Simulation summary

crystal & space group & case & theory & remark & mean electron effective mass [m_e] \\
\hline
B4P3As & R3m & - & LDA & - & 0.30 \\
ordered AlAs0.375Sb0.625 & R3m & at 8 GPa & PBEsol & doubtful: the gap is so narrow that the bands may be inverted & 0.34 \\
Bi3SbS3 & P21/m & +2% biaxial strain in the (100) plane, other dimensions held & PBEsol & - & 0.11 \\
zirconium germanate (ZrGeO4) & I4_1/amd & - & r²SCAN & - & 0.66 \\
MgZn3Se3Te & Amm2 & - & HSEsol & - & 0.15 \\
gallium antimonate (GaSbO4) & C2/m & +2.25% shear strain between [010] and [001] & PBEsol & - & 0.22 \\
SrSiO3 & Pm-3m & -1.5% biaxial strain in the (001) plane, other dimensions held & HSE06 & - & 0.35 \\
Br6Li2Ti & P-31m & on the lattice of Li2HfBr6 & rev-vdW-DF2 & doubtful & 2.48 \\
tetragonal perovskite strontium hafnate & - & at 3 GPa & HSE06 & - & 0.58 \\
nitrogen (N) & C2/m & at 0.5 GPa & GLLB-SC & doubtful: the differences between the cells may be largely numerical noise or rounding & 2.33 \\
ordered Hf0.8Zr0.2SSe & P3m1 & - & r2SCAN+D3(BJ) & - & 0.69 \\
brannerite-type zinc metavanadate & - & -1.5% biaxial strain in the (010) plane & r²SCAN & doubtful & 1.67 \\
ordered YAgSe0.75S0.25Te & Pm & +5.4% shear strain between [001] and [010] & r²SCAN & - & 0.56 \\
tellurium monoiodide (TeI) & P-1 & - & LDA & - & 0.27 \\
Ag2Cr2SnS6 & C2 & - & r²SCAN & - & 0.81 \\
C18H10Cl2O2S2 & P-1 & at 3 GPa & LDA & doubtful & 4.58 \\
PtS4Zr & P2/m & +0.5% uniaxial strain along [001] & TASK & - & 0.49 \\
Cs2K2CdAsP & R-3m & R-3m order with 100% unlike pairs & PBEsol & - & 0.28 \\
CsCdCO3F & P-6m2 & - & r²SCAN & - & 0.41 \\
S8W2Zr & P-3m1 & - & r2SCAN+D3(BJ) & doubtful & 0.81 \\
CaZrTi2O7 & C2 & - & optB86b-vdW & doubtful & 2.74 \\
MgBeMn2Te4 & Cm & +1.5% uniaxial strain along [010] & PBEsol & - & 3.09 \\
potassium aluminate (KAlO2) & Pbca & - & HSE06 & - & 0.43 \\
carbon dioxide (CO2) & R-3c & at 1 GPa & HSE06+D3 & - & 0.70 \\
C2ClNO & P-1 & - & rev-vdW-DF2 & - & 3.51 \\
C4H9NO2Se & P-1 & at 1.5 GPa & LDA & - & 2.09 \\
PbTiSe3 & Amm2 & - & r²SCAN & - & 0.90 \\
Hg4PbTe5 & I-4m2 & - & AM05 & - & 0.11 \\
Hg3Mg3S4Se2 & P3m1 & - & PBEsol & doubtful: the gap is so narrow that the bands may be inverted & 0.08 \\
B2GaP3 & Imm2 & - & r²SCAN & - & 0.32 \\
Rb3TaS4 & I-43m & on the lattice of Rb3TaSe4 & HSE06 & - & 0.87 \\
GaMgN3Si & Cc & - & HSE06 & - & 0.32 \\